Calculated properties

Crystal	Symmetry	Case	Functional	Remark	Isotropic ¹⁷⁷Hf hyperfine coupling a [MHz]	Axial ¹⁷⁷Hf hyperfine coupling b (A∥ = a + 2b) [MHz]
polar orthorhombic HfO2	Pca21	Ta_Hf-H_i associate, charge -1, spin 1/2, about C1 symmetry, nucleus: Hf with 7 O at 2.06 to 2.25 Å, 3.67 Å from the atom with the most spin	DFT-HSE06	hardly checked against measurements for such a metal; the electron may be partly the host's own; the isotropic part lacks core polarization	5.38	0.38